Task: estimate the ωB97M-V//ωB97X-D3(BJ) result for gaseous MoF(OH) (name: fluoro(hydroxo)molybdenum) (remark: a ground state's spin is unsure).
Answer: change in the anion's energy on relaxing from the neutral's geometry 0.04 eV

Q: What does ωB97M-V//ωB97X-D3(BJ) give for gaseous FeCl(CO)4 (name: tetracarbonylchloroiron)?
A: The change in the anion's energy on relaxing from the neutral's geometry is -0.73 eV.

Q: What does ωB97M-V//ωB97X-D3(BJ) give for gaseous Ir(OAc) (name: (acetato)iridium) (remark: a ground state's spin is unsure)?
A: The change in the anion's energy on relaxing from the neutral's geometry (the anion is rearranged) is -0.38 eV.

Q: What does ωB97M-V//ωB97X-D3(BJ) give for gaseous NbO(OMe) (name: methoxooxoniobium) (remark: a ground state's spin is unsure; spin-contaminated)?
A: The change in the anion's energy on relaxing from the neutral's geometry is -0.13 eV.

Q: What does ωB97M-V//ωB97X-D3(BJ) give for gaseous PtO(OH) (name: hydroxooxoplatinum)?
A: The change in the anion's energy on relaxing from the neutral's geometry is -0.48 eV.

Task: estimate the ωB97M-V//ωB97X-D3(BJ) result for gaseous MoCl(NH2) (name: amidochloromolybdenum) (remark: a ground state's spin is unsure).
Answer: change in the anion's energy on relaxing from the neutral's geometry -0.18 eV

Task: estimate the ωB97M-V//ωB97X-D3(BJ) result for gaseous CoH (name: cobalt monohydride) (remark: a ground state's spin is unsure).
Answer: change in the anion's energy on relaxing from the neutral's geometry -0.02 eV